Task: estimate the PBE+D3(BJ) result for Hf2ZrS3Se3 (P3m1).
Answer: calculated highest occupied to lowest unoccupied eigenvalue gap 0.156 eV